compound; system; functional; remark; result
AlN(10-10), with one NH2 on each top Al and one H on each top N; reaction N-H* + ZrCl4 → N-ZrCl3* + HCl (first ligand exchange), 0.93 nm² cell; r2SCAN+rVV10; -; "E_HOMO (slab, vs. vacuum, before reaction) -5.28 eV; pre-reaction slab LUMO (vs. vacuum) -1.14 eV"
bare Ta(110) slab; F atom (bonded to 3 Ta of the surface) of reacted HF (split into F (on Ta) and H (on Ta)), coverage 0.81 per nm²; r2SCAN+rVV10; other products may be lower; "minimum adsorbate–substrate bond length d(F–Ta) 2.23 Å; d_max(F–Ta_surf) 2.25 Å; height z (z = 0 at the top heavy atom of the adsorbate-free surface) 1.4 Å"